PBEsol predicts that Sn on the In site (Sn_In) in ScInSi2O7 in C2, No. 5 (1 in 4) has an energy of substitution of 1.38 eV.
PBE gives Bi on the Sn site (Bi_Sn) in SnSi2CGe2 in P3m1, No. 156 (1 in 4) (remark: doubtful: it includes the strain energy of another functional's geometry) an energy of substitution of 1.23 eV.
PBE+D3(BJ) predicts that Cd on the Ga site (Cd_Ga) in GaTe (gallium telluride) in P-3m1, No. 164 (1 in 18) (remark: doubtful: it includes the strain energy of another functional's geometry) has an energy of substitution of -0.03 eV.
PBEsol predicts that Ba on the Sr site (Ba_Sr) in tausonite (strontium titanate) (1 in 8) has an energy of substitution of 0.33 eV.
PBE gives Ti on the Bi site (Ti_Bi) in cesium silver bismuth chloride double perovskite (1 in 4) an energy of substitution of -2.02 eV.
PBEsol predicts that Ni substituting for Pt in YPtBi in F-43m (1 in 8) (remark: doubtful) has an energy of substitution of 1.06 eV.
PBE gives Mn substituting for Ru in marcasite-type RuAs2 in Pnnm (1 in 8) (remark: doubtful: it includes the strain energy of another functional's geometry) an energy of substitution of 0.68 eV.
vdW-DF gives Nb on the Ti site (Nb_Ti) in ordered Hf0.5Ti0.5O2 in Pmc21, No. 26 (1 in 4) (remark: doubtful: it includes the strain energy of another functional's geometry) an energy of substitution of 1.83 eV.
PBEsol gives Sn on the Y site (Sn_Y) in AgAuY2O4 in P-6m2, No. 187 (1 in 8) an energy of substitution of 6.11 eV.
PBE predicts that C substituting for N (site 4 of 4) in AlGa3N4 in P3m1 (1 in 16) (remark: doubtful: it includes the strain energy of another functional's geometry) has an energy of substitution of 3.32 eV.
PBE predicts that N on the O site (N_O) (site 1 of 2) in KO (potassium peroxide) in P-62m, No. 189 (1 in 18) has an energy of substitution of 3.19 eV.
r2SCAN+SOC gives V substituting for Mo in TiMoN2 in P63/mmc (1 in 8) (remark: doubtful: it includes the strain energy of another functional's geometry) an energy of substitution of -0.99 eV.
PET-OMat-S (machine-learned potential) gives Ag on the Cu site (Ag_Cu) in LaCuGa3 in I4mm, No. 107 (1 in 5) an energy of substitution of 0.31 eV.
PET-OMat-S (machine-learned potential) predicts that Mn on the Fe site (Mn_Fe) (13-fold site) in Fe3C (iron carbide) in Pnma, No. 62 (1 in 24) has an energy of substitution of -0.05 eV.
r²SCAN gives Bi on the Cd site (Bi_Cd) (site 1 of 3) in BeCd3Zn2S6 in P3m1, No. 156 (1 in 9) an energy of substitution of 2.85 eV.
revPBE predicts that Zn on the Cu site (Zn_Cu) in cuprite cuprous oxide (1 in 32) (remark: doubtful: it includes the strain energy of another functional's geometry) has an energy of substitution of 0.14 eV.
PET-MAD-S 1.6 (machine-learned potential) gives Br on the Se site (Br_Se) in Cu3SbSe4 in I-42m, No. 121 (1 in 16) an energy of substitution of -0.33 eV.
PBEsol predicts that Se on the S site (Se_S) in shandite Ni3Sn2S2 (1 in 8) has an energy of substitution of 0.43 eV.
r2SCAN+D3(BJ)-ATM+SOC predicts that Ge on the Si site (Ge_Si) (next to 1 Nb, 5 Pt and 2 Si) in NbPt2Si3 in Pmc21, No. 26 (1 in 12) (remark: doubtful: it includes the strain energy of another functional's geometry) has an energy of substitution of 0.48 eV.
revPBE gives Mo on the Nb site (Mo_Nb) (site 2 of 3) in ordered Ta0.5Nb0.5C in P1, No. 1 (1 in 6) (remark: doubtful: it includes the strain energy of another functional's geometry) an energy of substitution of 1.44 eV.
MACE-MPA-0 (machine-learned potential) predicts that P on the S site (P_S) (site 1 of 2) in Ge6S2SeTe3 in P1, No. 1 (1 in 4) (remark: doubtful) has an energy of substitution of 0.66 eV.
r²SCAN gives Cd on the Al site (Cd_Al) (next to 8 Al and 4 Cu) in Cu2Al3 in I4/mmm, No. 139 (1 in 15) an energy of substitution of 0.76 eV.
PET-OMat-S (machine-learned potential) gives Bi on the Si site (Bi_Si) (8-fold site) in LaMg4Si3 in P4/mmm, No. 123 (1 in 12) an energy of substitution of 0.62 eV.
LDA predicts that Sb on the Bi site (Sb_Bi) in Cu2Bi2Al2S3Cl8 in P63/m, No. 176 (1 in 4) (remark: doubtful: it includes the strain energy of another functional's geometry) has an energy of substitution of 0.31 eV.
SevenNet-0 (machine-learned potential) predicts that Pb substituting for Al in LaAlO3 in I4/mcm (1 in 8) has an energy of substitution of 8.42 eV.
r²SCAN gives Ca on the Y site (Ca_Y) in Y2ScGaN4 in R-3m, No. 166 (1 in 8) an energy of substitution of 2.61 eV.
MACE-MPA-0 (machine-learned potential) predicts that C substituting for N (site 2 of 6) in In2Ga3AlN6 in P3m1 (1 in 18) has an energy of substitution of 2.91 eV.
rev-vdW-DF2 gives Cr substituting for W in WMoSe4 in P-6m2 (under +2.4% of biaxial strain in the (0001) plane, 1 in 4) (remark: doubtful) an energy of substitution of 0.41 eV.
PBE gives Ge on the Al site (Ge_Al) in beta-nickel monoaluminide (1 in 16) (remark: doubtful: it includes the strain energy of another functional's geometry) an energy of substitution of 1.26 eV.
LDA gives Sn on the Al site (Sn_Al) (site 3 of 3) in GaAl3B2N6 in Cm, No. 8 (1 in 9) (remark: doubtful: it includes the strain energy of another functional's geometry) an energy of substitution of 6.44 eV.
PBEsol gives Hf on the Sc site (Hf_Sc) in LiSc2Ga2 in P4/mbm, No. 127 (1 in 12) (remark: doubtful: it includes the strain energy of another functional's geometry) an energy of substitution of 0.32 eV.
PBEsol gives Mn substituting for Co in Mo3CoB3 in Cmcm (1 in 6) an energy of substitution of 0.47 eV.